Simulation summary

Calculations on a free-standing (100) film of 6 cation layers cut from antipolar orthorhombic (Pbca) Hf0.5Zr0.5O2 (indexed on a 10.0 × 5.2 × 5.1 Å cell, Hf and Zr in alternate planes, at -1.5% biaxial strain, bare) with r2SCAN+rVV10 (remark: not checked against measurements) yield a magnitude of the cation off-centring relative to the anions, parallel to the surface, at the centre of the film of 0.050 angstrom and a mid-film cation–anion polar displacement (out-of-plane magnitude) of 0.002 angstrom.